| formula | space group | system | functional | remark | isotropic hyperfine constant a_iso of ¹³⁹La [MHz] | ¹³⁹La dipolar hyperfine term A_dip (A∥ = A_iso + 2A_dip) [MHz] |
|---|---|---|---|---|---|---|
| hexagonal La2O3 | P-3m1 | Si on La's site next to a vacancy of La, charge -1, spin 1/2, about C1 symmetry, nucleus: La with 7 O at 2.35 to 2.67 Å, 2.49 Å from the atom with the most spin, mean of 2 alike | r2SCAN on HSE06 geometries | this charge is never the stable one; the isotropic part lacks core polarization | -28.1 | 2.02 |